r²SCAN gives Pt4SeS3 [P-4m2] a one-dimensional √⟨u²⟩ for S at 0 K of 4.2 pm, a one-dimensional √⟨u²⟩ for S at 300 K of 7.4 pm, a one-dimensional √⟨u²⟩ for Se at 0 K of 3.4 pm, a one-dimensional √⟨u²⟩ for Se at 300 K of 7.3 pm, a one-dimensional √⟨u²⟩ for Pt at 0 K of 3.0 pm and a one-dimensional √⟨u²⟩ for Pt at 300 K of 7.6 pm.
r²SCAN gives ordered Ga0.5Al0.5Sb [P-4m2] a one-dimensional √⟨u²⟩ for Al at 0 K of 5.4 pm, a one-dimensional √⟨u²⟩ for Al at 300 K of 10.4 pm, a one-dimensional √⟨u²⟩ for Ga at 0 K of 4.5 pm, a one-dimensional √⟨u²⟩ for Ga at 300 K of 10.5 pm, a one-dimensional √⟨u²⟩ for Sb at 0 K of 3.9 pm and a one-dimensional √⟨u²⟩ for Sb at 300 K of 9.7 pm.
r²SCAN gives ordered Hg0.25Cd0.75Te [P-43m] a one-dimensional √⟨u²⟩ for Cd at 0 K of 4.9 pm, a one-dimensional √⟨u²⟩ for Cd at 300 K of 15.6 pm, a one-dimensional √⟨u²⟩ for Te at 0 K of 4.3 pm, a one-dimensional √⟨u²⟩ for Te at 300 K of 13.5 pm, a one-dimensional √⟨u²⟩ for Hg at 0 K of 4.7 pm and a one-dimensional √⟨u²⟩ for Hg at 300 K of 18.2 pm.
r²SCAN gives Ga4O8Si [C2/m] a one-dimensional √⟨u²⟩ for O at 0 K of 5.2 pm, a one-dimensional √⟨u²⟩ for O at 300 K of 7.3 pm, a one-dimensional √⟨u²⟩ for Si at 0 K of 4.2 pm, a one-dimensional √⟨u²⟩ for Si at 300 K of 6.4 pm, a one-dimensional √⟨u²⟩ for Ga at 0 K of 3.5 pm and a one-dimensional √⟨u²⟩ for Ga at 300 K of 6.1 pm.